Crystal	Space group	System	Functional	Remark	Result
amorphous HfO2 with 6.7 OH per nm²	-	reaction O-H* + HfCl4 → O-HfCl3* + HCl at a full inhibitor layer of hexanethiol (bound by HexSH + OH* → C6H13S* + H2O; 4.2 per nm²), 1.19 nm² cell, gas at 10 Pa	transition-state theory on optB88-vdW//r2SCAN+rVV10	not checked against measurements; from a constrained structure, not a true saddle; one patch of a glass that a learned potential made; the separated products may be too high; the true top may be higher; with estimated vibrations	log10(net TOF / s⁻¹) at 150 °C, without competing reactions -6.4; log10(net TOF / s⁻¹) at 250 °C, without competing reactions -5.4; log10(net TOF / s⁻¹) at 350 °C, without competing reactions -4.7
rock-salt MgO	-	Al interstitial defect (Al_i), at the lowest point of the migration energy curve	GGA-PBEsol	not checked against measurements	relaxation volume at charge +3, Fermi level at the top of the valence band 29.0 Å^3; relaxation volume in charge state +3 with the Fermi level at the conduction band minimum 58.3 Å^3
RhF6 adsorbed on Rh(111)	-	-	r2SCAN+rVV10//rev-vdW-DF2	the same calculation in rev-vdW-DF2 missed its lab check on binding energies; the energy of spin polarization is rev-vdW-DF2's; the slab's lower magnetic state isn't used	harmonic Gibbs free energy of adsorption at 10 Pa and 200 °C -3.53 eV; harmonic Gibbs free energy of adsorption at 10 Pa and 300 °C -3.29 eV; harmonic Gibbs free energy of adsorption at 10 Pa and 400 °C -3.05 eV
glassy InGaZnO4	-	O atom (neighbours Ga at 1.80 Å (which has 4 O), Zn at 1.87 Å (4 O), In at 2.20 Å (6 O); 3.53 Å from the defect) at an O vacancy (charge 0; the missing O was bonded to 1 Ga and 2 Zn; nearest metals Zn at 1.8 Å, Zn at 2.4 Å, Ga at 3.5 Å, Zn at 3.6 Å and Zn at 3.6 Å), broadened by 1 eV, energy scale aligned to the experimental peak of ZnO	r2SCAN with a full core hole	such values missed their lab check; a learned potential made the glass; it may ionize in a larger cell; includes a lasting rearrangement of the glass	O K-edge XANES onset energy at σ = 0.25 Mb 532.03 eV; center of gravity of the O K-edge absorption from 528 to 548 eV 538.69 eV; O K-edge XAS peak position (1st of 2 peaks) 535.7 eV; energy of the 2nd of 2 peaks in the O K-edge XANES 538.7 eV
the reaction CH2CHC* → CHCHC* + H* on Si-terminated hexagonal MoSi2(10-11)	-	-	harmonic transition-state theory on optB88-vdW//rev-vdW-DF2	the same calculation in rev-vdW-DF2 missed its lab check on barriers	log10 of the rate constant of the forward reaction in s⁻¹ at 200 °C 7.0; log10 of the rate constant of the forward reaction in s⁻¹ at 300 °C 8.0; log10 of the rate constant of the forward reaction in s⁻¹ at 400 °C 8.7; log10 of the backward rate constant in site⁻¹ s⁻¹ at 300 °C and unit coverages 4.6
diamond cubic Si	-	complex of a substitutional Pt atom and a substitutional B atom (Pt_Si–B_Si), charge -1, Cs symmetry, local vibrational mode: the highest of 3, mainly a stretch of Si-B	r²SCAN	-	proportion of the vibrational mode's kinetic energy localised on the boron of the defect 0.82; fractional contribution to the mode kinetic energy from a Si neighbour 2.01 Å away from the B of the defect 0.15; vibration angle of the defect's B atom from a ⟨111⟩ direction 13 degrees
PH2⁺ formation from gas-phase PH3 (e⁻ + PH3 → PH2⁺ + H + 2e⁻)	-	-	B2GP-PLYP-D3(BJ)//ωB97X-D3(BJ)	not checked against measurements	thermodynamic energy threshold E_thr at 0 K 13.18 eV
amorphous SiO2 with a surface OH density of 4.1 nm⁻²	-	intact adsorbed AlCl3, adsorbed at a surface density of 0.69 × 10¹⁴ per cm²	r2SCAN on r2SCAN+rVV10 geometries	one small patch, and a learned potential made the glass; the surface is metastable, as it has a lower form	adsorbate-induced vacuum level shift relative to the adsorbate-free surface 0.56 eV
B2H6 adsorbed on the clean m-ZrO2(-111) surface	-	molecular adsorption, coverage 0.75 nm⁻²	r2SCAN+rVV10	at best metastable, as a reacted form is lower in r2SCAN+rVV10	Bader charge on the adsorbate (net, positive for electron loss) 0.01 e; vacuum energy level shift on adsorption -0.22 eV
amorphous multicomponent oxide with In, Ga and Zn cations in a mole ratio of 10:1:1	-	O atom (bonded to 4 In; 2.76 Å from the defect) at an O vacancy holding two H (charge +2; as one H on metal and a hydroxyl; the missing O was bonded to 4 In; nearest metals In at 2.1 Å, In at 2.2 Å, In at 2.3 Å, In at 2.3 Å and In at 3.4 Å)	r²SCAN	not checked against measurements; a learned potential made the glass; without the cell's charged background, about 0.2 eV higher per unit of positive charge; with the core hole its sign may differ	initial-state O 1s core-level shift (CLS) from the mean O binding energy in the defect-free film -0.07 eV; defect-induced initial-state shift in the O 1s binding energy of the same atom 0.26 eV
reaction in which HO2⁻ in water oxidizes the silicon–silicon bond of the Si model cluster SiH2(OH)-SiH3	-	stepwise oxidation mechanism, 3 additional explicit waters, etchant concentration 1 mol/L	r2SCAN-D4/SMD//B3LYP-D4	this method missed its lab check	Gibbs energy of activation at 25 °C taken as the largest increase from the reactants or any preceding minimum 30.0 kJ/mol; base-10 logarithm of the per-bond Eyring rate in s⁻¹ at 25 °C and an etchant concentration of 1 mol L⁻¹ 7.5
clean Ru(0001)	-	(cyclopentadienyl)tris(dimethylamido)hafnium adsorbed, 1.01 nm² surface unit cell	transition-state theory on r2SCAN+rVV10	crowded by its periodic images	Arrhenius activation energy of molecular desorption at 250 °C 3.47 eV; lg(A/s⁻¹) for desorption of the undissociated molecule, T = 250 °C 23.8; 150 °C rate constant for desorption as the intact molecule, as log10(k/s⁻¹) -17.5; 250 °C rate constant for desorption as the intact molecule, as log10(k/s⁻¹) -9.6; 350 °C rate constant for desorption as the intact molecule, as log10(k/s⁻¹) -4.2; 450 °C rate constant for desorption as the intact molecule, as log10(k/s⁻¹) -0.4
the reaction AlI* → Al* + I* on Al/Co-terminated CoAl(110)	-	-	r2SCAN+rVV10//rev-vdW-DF2	the same calculation in rev-vdW-DF2 missed its lab check; an earlier saddle may be higher; the slab's lower magnetic state isn't used	activation energy from the adsorbed reactant 0.50 eV; ETS relative to the gas-phase reactant -3.11 eV
Al(C2H5)2Cl adsorbed on RhAl(110) exposing both Al and Rh atoms	-	-	rev-vdW-DF2	this method missed its lab check on binding energies	harmonic Gibbs free energy of adsorption at 10 Pa and 200 °C -0.34 eV; harmonic Gibbs free energy of adsorption at 10 Pa and 300 °C -0.05 eV; harmonic Gibbs free energy of adsorption at 10 Pa and 400 °C 0.24 eV
gas-phase dissociation Rh(NMe2) → Rh + NMe2	-	-	PBE0-D3(BJ)//ωB97X-D3(BJ)	not checked against measurements; a ground state's spin is unsure; an atom's spin-orbit lowering may be too small	bond dissociation energy D_0 2.13 eV
oxygen vacancy in amorphous mixed Ga–Zn oxide, metal ratio Ga:Zn = 1:2	-	156-atom model no. 7	HSE06 (relaxed in HSE06) + transition-state theory with r2SCAN prefactors	a learned potential made the glass; not checked against measurements; corrected for the glass's own relaxation	Ea from an Arrhenius fit of the defect diffusivity over 100–400 °C, charge state +2 1.48 eV; log10 of the frequency factor D0 for diffusion in cm²/s, charge +2, 100–400 °C -0.4
cell of 16 MgO formula units in the NaCl structure with 4 Be substituting for Mg	-	one quasi-random supercell, film orientation: (001), lattice clamped to: TiN, film space group: P1	r2SCAN+rVV10	not checked against measurements	average Be bond length 1.596 Å; shortest Be bond length 1.549 Å; Be effective coordination number 3; maximum displacement d_max of Be from its ideal site 0.98 Å; average Mg bond length 2.089 Å; shortest Mg bond length 1.973 Å
aqueous conversion of [VO2(H3PO4)(H2O)3]⁺ (distorted octahedral, singlet, ligand bound by 1 phosphoryl O, protonated at phosphoryl O ×3) to [VO(H2PO4)(OH)(H2O)3]⁺ (octahedral, singlet, ligand bound by 1 phosphoryl O, protonated at phosphoryl O ×2)	-	balanced by liquid water; ligand, in any protonation state: phosphate	ωB97M-V/SMD//B3LYP-D4 with no outer waters	not checked against measurements	standard free energy change ΔG° at 25 °C 4.7 kJ/mol
perovskite LaErO3	-	-	LDA	-	static dielectric constant ε0 (at 0 K) 34.9
t-Hf0.5Zr0.5O2 (110) slab in vacuum (P42/nmc, 6 cation layers)	-	indices based on a 3.6 × 3.6 × 5.2 Å unit cell, layered Hf/Zr ordering, 2 adsorbed HF per face, 26 Å² surface cell	one-shot HSE06 on r2SCAN+rVV10 orbitals and geometries	not checked against measurements; it may have no barrier to the lower form; only metastable	surface energy γ (mean of both faces, relative to the crystal and free HF at 0 K) -0.94 J m⁻²; formation energy relative to monoclinic P21/c bulk and gas-phase HF at 0 K -129.9 meV per cation; energy of adsorption on the initially bare film, per HF (negative when energetically favoured) -2.251 eV
bixbyite In2O3	-	complex of a vacancy on the In sublattice and a Mg-for-In substitution (V_In–Mg_In), charge -1, spin 1/2, on the In site with 6 O at a mean 2.18 Å and the In site with 6 O at a mean 2.19 Å, about C1 symmetry, nucleus: O with 1 Mg at 2.15 Å and 3 In at 2.17 to 2.20 Å, 2.78 Å from the atom with the most spin	HSE06	-	¹⁷O hyperfine coupling (Axx + Ayy + Azz)/3 -4.99 MHz; anisotropic part b of the ¹⁷O hyperfine interaction (A∥ = a_iso + 2b) -3.05 MHz; ¹⁷O CQ 1.85 MHz; asymmetry parameter of the electric-field-gradient (EFG) tensor 0.14; ∫(ρ↑ − ρ↓) dV over the atom's Voronoi cell 0.016 electrons; PAW-sphere s spin population of the atom 0.001 electrons
beta-Ga2O3	-	complex of a H interstitial defect and a Fe-for-Ga substitution (H_i–Fe_Ga), charge +1, spin 5/2, on the Ga site with 6 O at a mean 2.00 Å, about Cs symmetry, nucleus: Fe with 6 O at 1.92 to 2.16 Å, part of the defect and with the most spin	PBEsol on HSE06 geometries	-	∫(ρ↑ − ρ↓) dV over the atom's Voronoi cell 4.038 electrons
reaction Ir(hfac)(CO)2* + O* → Ir(CF3C(O)CC(CF3)O)(CO)2* + OH* on Ir(111)	-	hfac: hexafluoroacetylacetonate	rev-vdW-DF2	this method missed its lab check	activation energy Ea (reference: reactants adsorbed separately) 1.55 eV
Al(CH3)2Cl/Cu(110) (clean surface)	-	molecular adsorption, coverage 0.93 nm⁻²	r2SCAN+rVV10	this method missed its lab check; counts from the monomer, though the vapour can be largely dimers	adsorption energy, defined as E(adsorbate/surface) − E(surface) − E(free adsorbate) -2.03 eV
dipolar dissociation (DD) channel e⁻ + Hf(SH)3 → [SH]⁻ + [Hf(SH)2]⁺ + e⁻ (gas phase)	-	-	ωB97M-V//ωB97X-D3(BJ)	not checked against measurements	thermodynamic energy threshold E_thr at 0 K 8.76 eV
gaseous c-C4F8⁺	-	doublet, cation of: octafluorocyclobutane	ωB97X-D3(BJ)	-	minimum Hirshfeld charge on a single F atom -0.01 e; max. Hirshfeld charge on one F atom 0.06 e; minimum Hirshfeld charge on a single C atom 0.14 e; max. Hirshfeld charge on one C atom 0.24 e; minimum Hirshfeld spin population on any F atom 0.01; maximum Hirshfeld spin population ρs(F) 0.09
Xe + Ir system (two neutral atoms in free space)	-	lowest electronic state found, relative to the separated-atom limit	scalar-relativistic PBE0	not checked against measurements	interaction potential at an internuclear distance of 0.9 Å 528.2 eV; interaction potential at an internuclear distance of 1 Å 335.6 eV; interaction potential at an internuclear distance of 1.1 Å 214.7 eV
Ge(001)-(2×1)-H surface	-	reaction SiCl2(g) + H* → SiHCl2* (insertion in a surface bond) at a surface Ge atom, surface cell area 2.56 nm²	HSE06-D3(BJ)//r2SCAN+rVV10	not checked against measurements	ΔE_ads before reaction (negative if bound) -0.87 eV; reaction energy from separated reactants to product -2.33 eV
clean (100) surface of TiN	-	reaction [C5H4N]* + MoF6 → F* + [C5H4N]MoF5* at a full inhibitor layer of pyridine (bound by pyridine → C5H4N* + ½ H2; 4.5 per nm²), 1.78 nm² surface unit cell	rev-vdW-DF2//r2SCAN+rVV10	not checked against measurements; in the adsorbed product the ligand only bridges to the surface	E(adsorbed products) − E(separated reactants) -0.74 eV
Al3Sc	No. 221	randomly distributed O interstitials, concentration of 2.9 per 100 host sites	GGA-PBEsol	-	minimum interatomic distance r_min for O-O pairs 2.72 Å; minimum interatomic distance r_min for O-Sc pairs 2.10 Å; minimum interatomic distance r_min for O-Al pairs 1.81 Å; minimum interatomic distance r_min for Sc-Sc pairs 3.92 Å; minimum interatomic distance r_min for Sc-Al pairs 2.77 Å; minimum interatomic distance r_min for Al-Al pairs 2.74 Å
SiCl3 on the Si-terminated PtSi(011) surface (axes b < a < c)	-	-	rev-vdW-DF2	-	nearest-neighbour distance from adsorbate Si to surface Si 2.35 Å; intramolecular Cl–Si bond length of the adsorbed species 2.06 Å
gaseous WI6	-	name: tungsten hexaiodide	B2GP-PLYP-D3(BJ)//ωB97X-D3(BJ)	not checked against measurements; probably a little low, as the bonds to iodine come out too short	VDE (anion) 3.63 eV